Calculated properties

Formula; Space group; Case; Functional; Remark; Result
wurtzite gallium mononitride; -; W at an interstitial site (W_i), charge +3, spin 1/2, about Cs symmetry; r²SCAN on HSE06 geometries; -; "total spin-up minus spin-down population of the Ga atoms 0.03 electrons; total spin-up minus spin-down population of the N atoms 0.14 electrons; total spin-up minus spin-down population of the W atoms 0.83 electrons"
reaction Ru(C6H6)(chd)* + O* → Ru(cyclo[CCHCHCHCHCH])(chd)* + OH* on Ru(0001) precovered with 5.0 O per nm²; -; 1.59 nm² cell, chd: 1,3-cyclohexadiene; rev-vdW-DF2; "this method missed its lab check on clean surfaces' barriers; the barrier may be too high, as the path starts above the reactants' lowest state; a lower path, on which other bonds change too, may exist"; ΔE‡ from the separately adsorbed reactants 1.72 eV
a-SiO2 with an OH site density of 4.1 sites/nm²; -; "dimethylbis(methylcyclopentadienyl)hafnium adsorbed on a full inhibitor layer of (dimethylamino)trimethylsilane (bound by SiMe3(NMe2) + H* → SiC3H9* + C2H7N; 2.8 per nm²), 1.45 nm² cell"; transition-state theory on optB88-vdW//r²SCAN+rVV10; "not checked against measurements; one patch of a glass that a learned potential made; the slab has a lower form; with estimated vibrations"; "log10 of the rate coefficient for molecular desorption in s⁻¹ at 150 °C 9.2; log10 of the rate coefficient for molecular desorption in s⁻¹ at 250 °C 11.0; log10 of the rate coefficient for molecular desorption in s⁻¹ at 350 °C 12.1"
unsupported (110) nanosheet comprising 6 cationic layers of t-HfO2 (P42/nmc); -; indexed on a 3.6 × 3.6 × 5.2 Å cell, with 3 H2O taken up on each face per 26 Å² cell; PBEsol on r²SCAN+rVV10 geometries; the same calculation in r2SCAN+rVV10 missed its lab check; E_surf (mean of both faces, relative to the crystal and free H2O at 0 K) -0.69 J m-2
low-density a-InGaZnO4 (ρ = 5.24 g/cm³); -; "15 O atoms (those within 4 Å of the defect) at an O vacancy holding one H (charge -1; as H on metal; the missing O was bonded to 1 In, 2 Ga and 1 Zn; nearest metals Zn at 1.6 Å, In at 2.0 Å, Ga at 2.3 Å, In at 3.2 Å and Ga at 3.4 Å)"; r²SCAN; "not checked against measurements; a learned potential made the glass; it may ionize in a larger cell; metals trap two of the electrons, and in HSE06 such forms are almost never as stable as charge +1; without the cell's charged background, about 0.2 eV higher per unit of positive charge"; average defect-induced change in the initial-state O 1s binding energy of the same atoms -0.11 eV
clean Si(001) 2×1; -; reaction SiH3CH3(g) → SiH2CH3* + H* (dissociative adsorption) at the two atoms of one dimer (bare Si and bare Si), 2.36 nm² cell; transition-state theory on HSE06-D3(BJ)//r²SCAN+rVV10; r2SCAN+rVV10 missed its lab check on barriers; "lg(r/s⁻¹) per free surface site, gas → TS, 1 Torr, 400 °C 4.0; lg(r/s⁻¹) per free surface site, gas → TS, 1 Torr, 600 °C 3.6; lg(r/s⁻¹) per free surface site, gas → TS, 1 Torr, 800 °C 3.4; lg(r/s⁻¹) per free surface site, gas → TS, 1 Torr, 1000 °C 3.2; log10 k_ads→TS (k in s⁻¹) at 400 °C 9.7; log10 k_ads→TS (k in s⁻¹) at 600 °C 10.3"
P diffusion along the Σ9 (221)[1-10] symmetric tilt grain boundary in fcc Cu; -; -; RPBE; the same calculation in r2SCAN missed its lab check; "activation energy for migration of the P–vacancy pair on Cu sites along [1-10] 0.38 eV; activation energy for migration of the P–vacancy pair on Cu sites along [11-4] 0.89 eV; migration energy of the P interstitial or interstitialcy along [1-10] 0.49 eV; migration energy of the P interstitial or interstitialcy along [11-4] 0.95 eV"
gaseous GeH3(SMe); -; name: (methanethiolato)germane; r²SCAN-D4//ωB97X-D3(BJ); not checked against measurements; "first vertical ionization energy 8.80 eV; adiabatic ionization energy (AIE) 8.57 eV"
an isolated pair of neutral Cr and Rh atoms; -; lowest electronic state found, classical scattering by the repulsive part of the potential, Rh striking Cr at rest, by laboratory energy; scalar-relativistic r²SCAN; not checked against measurements; "nuclear stopping cross section per target atom at a projectile energy of 298 eV 486 eV Å²; nuclear stopping cross section per target atom at a projectile energy of 894 eV 947 eV Å²; nuclear stopping cross section per target atom at a projectile energy of 2979 eV 1810 eV Å²; nuclear stopping cross section per target atom at a projectile energy of 8937 eV 2850 eV Å²"
Cr3Si-type Nb3Sb; -; r2SCAN structure; HSE06 + Boltzmann transport with a constant relaxation time; "the same calculation in r2SCAN missed its lab check on Hall coefficients for a constant mean free path; the mean Hall coefficient's sign depends on the scattering that is assumed"; ordinary RH at 295 K (low-field limit, negative if electron-like) -1.74 ×10⁻¹⁰ m³/C
a-Al2O3 with an OH site density of 7.2 sites/nm²; -; "reaction [C2H5S]* + MoCl5 → Cl* + [C2H5S]MoCl4 at a full inhibitor layer of ethanethiol (bound by EtSH + OH* → C2H5S* + H2O; 4.5 per nm²), less one molecule per cell,, 1.11 nm² cell"; rev-vdW-DF2//r²SCAN+rVV10; "not checked against measurements; from a constrained structure, not a true saddle; one patch of a glass that a learned potential made; the slab has a lower form"; "energy of the transition state with respect to the separated reactants -0.49 eV; activation barrier from the adsorbed state 0.80 eV"
an isolated pair of neutral Si and As atoms; -; lowest electronic state found, classical scattering by the repulsive part of the potential, Si striking As at rest, by laboratory energy; scalar-relativistic r²SCAN; not checked against measurements; "nuclear stopping cross section per target atom at a projectile energy of 137 eV 179 eV Å²; nuclear stopping cross section per target atom at a projectile energy of 412 eV 310 eV Å²; nuclear stopping cross section per target atom at a projectile energy of 1375 eV 526 eV Å²; nuclear stopping cross section per target atom at a projectile energy of 4125 eV 731 eV Å²"
β-trisilicon tetranitride; No. 176; C atom occupying a N lattice site adjacent to O at an interstitial site (C_N–O_i), in its lowest form at each charge; HSE06; not checked against measurements; "transition level ε(−1/0) measured from the VBM 1.41 eV; pressure coefficient of the (0/-1) transition level relative to the valence band maximum -6 meV/GPa; shift per unit pressure of the (0/-1) trap depth measured from the conduction band edge, EC − ET 20 meV/GPa"
layer of Si adatoms on the Si-terminated (110) surface of Mo5Si3; -; 1.01 nm² cell; rev-vdW-DF2; -; "WF at 1.0 per nm² 4.89 eV; adsorbate Bader charge, averaged over the adlayer, at 1.0 adsorbates/nm² 0.04 e; WF at 4.0 per nm² 4.95 eV; adsorbate Bader charge, averaged over the adlayer, at 4.0 adsorbates/nm² 0.01 e; WF at 6.0 per nm² 5.00 eV; adsorbate Bader charge, averaged over the adlayer, at 6.0 adsorbates/nm² 0.02 e"
Ga2O3 (amorphous); -; "O atom (bonded to 3 Ga; 2.60 Å from the defect) at an O vacancy holding one H (charge +1; as H on metal; the missing O was bonded to 3 Ga; nearest metals Ga at 1.7 Å, Ga at 2.0 Å, Ga at 2.0 Å, Ga at 2.9 Å and Ga at 3.1 Å)"; LAK on r²SCAN geometries; "such values missed their lab check; a learned potential made the glass"; ¹⁷O C_Q 5.57 MHz
NbAu2; P6/mmm; -; r²SCAN with spin–orbit coupling + Boltzmann transport; "the same calculation in r2SCAN missed its lab check; the phonons aren't converged; the lattice has imaginary phonons at 295 K in one or more functionals"; "electron-phonon resistivity at 673 K along [100] 65.3 micro-ohm cm; electron-phonon resistivity at 673 K along [001] 35.4 micro-ohm cm; direction-averaged phonon-limited resistivity at 673 K 50.9 micro-ohm cm"
adsorbate-free TiN(100) paired with non-crystalline SiO2 bearing 4.1 OH per square nanometre; -; initial uptake of WCl5 with no inhibitor, precursor at 10 Pa; transition-state theory on r²SCAN+rVV10 (no better than guessing on published processes); "this method missed its lab check on sticking probabilities; first steps on ideal surfaces, not a film's selectivity; one patch of a glass that a learned potential made; the slab has a lower form; this approach missed its lab check on selectivity; uptake on TiN(100) may be too high"; "log10 of the uptake rate on TiN(100) over that on SiO2 at 250 °C 0.1; log10 of the uptake rate on TiN(100) over that on SiO2 at 400 °C 0.7; log10 of the uptake rate on TiN(100) over that on SiO2 at 550 °C 1.2"
clean Mo(110); -; full inhibitor layer of pinacolborane (bound by HBpin → BC6H12O2* + ½ H2), 1.54 nm² cell, 2.6 molecules per nm²; rev-vdW-DF2//r²SCAN+rVV10; "r2SCAN+rVV10 missed its lab check on layers' densities and losses; this form may be reached only by further steps"; "mean energy of reaction per molecule -1.85 eV; ΔE for re-adding the most weakly bound molecule to the layer -1.87 eV"
nickel monoaluminide (NiAl); No. 221; in shear on (123) along [11-1], other stresses relaxed; r²SCAN; -; ρv² of the slowest elastic wave under 24.5% shear strain 8.2 GPa
bare W(110); -; inhibitor layer of butylamine (bound by BuNH2 → C4H10N* + ½ H2), 1.48 nm² cell; rev-vdW-DF2//r²SCAN+rVV10; "r2SCAN+rVV10 missed its lab check on layers' densities and losses; this form may be reached only by further steps"; "reaction energy per additional molecule on increasing the coverage from 4 to 4.7 nm⁻² -1.28 eV; reaction energy per additional molecule on increasing the coverage from 4.7 to 5.4 nm⁻² -1.36 eV; reaction energy per additional molecule on increasing the coverage from 5.4 to 6.1 nm⁻² -0.74 eV; reaction energy per additional molecule on increasing the coverage from 6.1 to 6.7 nm⁻² 1.41 eV"
zinc-blende carborundum; -; Sc atom occupying a C lattice site (Sc_C), charge +3, Sc relaxed off the site, like an interstitial beside a vacancy, no free-carrier scattering, 1e20 defects/cm³; r²SCAN + T-matrix and Boltzmann transport; "this method missed its lab check on dopants that give free carriers; rough, as an atom is too loosely held to be harmonic"; κL (300 K, defect mass perturbation only) 316 W/(m·K)
wurtzite AlN with 8.33% Mg and 8.33% Si on the cation sublattice; -; (0001) film at +1% biaxial strain, one quasi-random Al40Mg4Si4N48 cell; PBEsol; not checked against measurements; "unit-cell edge length a 3.150 Å; c-axis length 4.961 Å"
cobalt monoaluminide (CoAl); No. 221; γ-line for a rigid shift of 1/2[1-11] on the (110) plane, under 2% compressive biaxial strain in the plane; r²SCAN; not checked against measurements; "unstable stacking-fault energy, relaxed only along the normal 1647 mJ/m²; normalised shear displacement at the peak of the γ-line, out-of-plane relaxation only 0.6; theoretical shear strength from the maximum slope of the γ-surface slip path, with relaxation only perpendicular to the slip plane 19.34 GPa; γ-surface energy at the full slip vector, atoms relaxed only perpendicular to the slip plane 1432 mJ/m²"
gas-phase dissociation HfF(NMe2) → HfF + NMe2; -; -; CCSD(T)//ωB97X-D3(BJ); not checked against measurements; bond dissociation energy (BDE) at 0 K 3.99 eV